First-principles data

Task: estimate the rev-vdW-DF2 result for the band of the symmetric C-H stretch of CH2 bonded to C and O (mixed with the symmetric C-H stretch of CH3 bonded to C; one mode per cell) at the reacting site after the step O-H* + SiMe3(OEt) → O-SiMe2(OEt)* + CH4 on amorphous SiO2 with 4.1 OH/nm² (1.5 nm² cell) (remark: not checked against measurements; one small patch, and a learned potential made the glass; the product may have lower forms).
Answer: infrared intensity per cell for polarization perpendicular to the surface 0.0 km/mol

Task: estimate the r2SCAN+rVV10 result for the band of the symmetric B-F stretch of F bonded to B (one mode per cell) at the reacting site before the step F* + BF2* → BF3 (earlier: BF3 dissociates at its bond to F) on clean (111) surface of rhodium (1.0 nm² cell) (remark: not checked against measurements).
Answer: infrared intensity per cell for polarization perpendicular to the surface 130 km/mol

Q: What does PBEsol give for the band of the bend of OH bonded to two Hf (the 2nd highest in wavenumber of 4 such; one mode per cell) at the reacting site after the step O-H* + MoO2Cl2 → O-MoO2Cl* + HCl on amorphous HfO2 with 6.7 OH/nm² (1.2 nm² cell) (remark: not checked against measurements; one small patch, and a learned potential made the glass; the product may have lower forms)?
A: The infrared intensity per cell for polarization perpendicular to the surface is 3.8 km/mol.

Task: estimate the r2SCAN+rVV10 result for the band of the Si-N stretch of NH2 bonded to Si (4 modes per cell) at the reacting site before the step N-H* + MoO2Cl2 → N-MoO2Cl* + HCl on Si(100)-(2×1), with one NH2 and one H on each dimer, and every NH2 on the same side of the row (1.2 nm² cell) (remark: not checked against measurements).
Answer: infrared intensity per cell for polarization perpendicular to the surface 46 km/mol

Q: What does PBEsol give for the band of the rock of NH2 bonded to Si (mixed with the Si-N stretch of NH bonded to Hf and Si; the lower in wavenumber of 2 such; one mode per cell) at the reacting site after the step N-H* + HfCp(NMe2)3 → N-Hf(C5H5)(NMe2)2* + HNMe2 on β-Si3N4(0001) (NH2: 6.0 nm⁻², NH: 6.0 nm⁻²) (1.5 nm² cell) (remark: not checked against measurements; the product may have lower forms)?
A: The infrared intensity per cell for polarization perpendicular to the surface is 110 km/mol.

Task: estimate the r2SCAN+rVV10 result for the band of the symmetric Mo-C stretch of CH bonded to two C and Mo (mixed with the symmetric Mo-C stretch of CH bonded to two C and two Mo; one mode per cell) at the reacting site after the step C5H5* → C5H4* + H* (earlier: Cp is adsorbed alone) on clean (110) surface of molybdenum (1.1 nm² cell) (remark: not checked against measurements; the product may have lower forms).
Answer: infrared intensity per cell for polarization perpendicular to the surface 1.0 km/mol

Q: What does r2SCAN+rVV10 give for the band of the symmetric N-C stretch of CH3 bonded to N (one mode per cell) at the reacting site after the step SiMe3* → SiMe2* + Me* (earlier: SiMe3(NMe2) dissociates at its bond to NMe2) on clean (0001) surface of ruthenium (1.0 nm² cell) (remark: not checked against measurements; the product may have lower forms)?
A: The infrared intensity per cell for polarization perpendicular to the surface is 5.3 km/mol.

Q: What does r2SCAN+rVV10 give for the band of the bend of OH bonded to Ga and In (the higher in wavenumber of 2 such; one mode per cell) at the reacting site after the step O-H* + O-MoO2Cl* → (O)2MoO2* + HCl (earlier: MoO2Cl2 binds at O-H and loses Cl as HCl) on amorphous InGaZnO4 with 6.9 OH/nm² (1.2 nm² cell) (remark: not checked against measurements; one small patch, and a learned potential made the glass; the product may have lower forms)?
A: The infrared intensity per cell for polarization perpendicular to the surface is 5.8 km/mol.

Q: What does r2SCAN+rVV10 give for the band of the Al-O stretch of OH bonded to two Al and Hf (mixed with the Hf-O stretch of OH bonded to Hf; one mode per cell) at the reacting site after the step O-HfCl3* + H2O → O-HfCl2(OH)* + HCl (earlier: HfCl4 binds at O-H and loses Cl as HCl) on hydroxylated α-Al2O3(0001) surface with 15.3 bridging OH groups per nm² (1.4 nm² cell) (remark: not checked against measurements; the product may have lower forms; less sure, as it couples to atoms that were held)?
A: The infrared intensity per cell for polarization perpendicular to the surface is 0.1 km/mol.

Task: estimate the PBEsol result for the band of the antisymmetric Si-C stretch of CH3 bonded to Si (mixed with the rock of CH3 bonded to Si; 2 modes per cell) at the reacting site after the step O-H* + SiMe3(NMe2) → O-SiMe3* + HNMe2 on hydroxylated monoclinic ZrO2(-111) (bridging OH density 4.5 nm⁻²) (1.3 nm² cell) (remark: not checked against measurements; the product may have lower forms; rough, from few k-points).
Answer: in-plane IR intensity per cell (x + y) 5.7 km/mol

Task: estimate the rev-vdW-DF2 result for the band of the symmetric Hf-N stretch of N bonded to two C and Hf (one mode per cell) at the reacting site after the step O-H* + Hf(NMe2)4 → O-Hf(NMe2)3* + HNMe2 on MgO(111) with a bridging OH density of 13.1 nm⁻² (0.9 nm² cell) (remark: not checked against measurements; the product may have lower forms; less sure, as it couples to atoms that were held).
Answer: infrared intensity per cell for polarization perpendicular to the surface 2.2 km/mol